Computed values

| Compound | Symmetry | System | Method | Calculated bandgap [eV] |
|---|---|---|---|---|
| ordered Zn$_2$Sn$_{0.5}$Si$_{0.5}$O$_4$ | F$\bar{4}$3m, No. 216 | - | DD-r²SCANH | 4.34 |
| W2S3Te | P3m1 | +2% uniaxial strain along [11-20] | rVV10 | 0.23 |
| Sc2Ni2Si | Immm | -2.25% biaxial strain in the (001) plane | DFT-LDA | 0.00 |
| W$_2$TiSe$_4$Te$_2$ | P3m1, No. 156 | on the lattice of W2CrSe4Te2 | HSE12 | 0.00 |
| ordered Sn$_{0.25}$Si$_{0.75}$ | Pmmn, No. 59 | -0.75% biaxial strain in the (010) plane | evGW0@r²SCAN | 0.80 |
| TaTi$_2$Mo$_3$Al$_2$ | C2, No. 5 | - | HSE06 hybrid DFT | 0.00 |
| Ga$_2$Al$_2$N$_3$As | Cmm2, No. 35 | - | HISS | 0.67 |
| FrRb$_3$Se$_2$ | P$\bar{4}$m2, No. 115 | - | DFT (PBEsol) | 1.47 |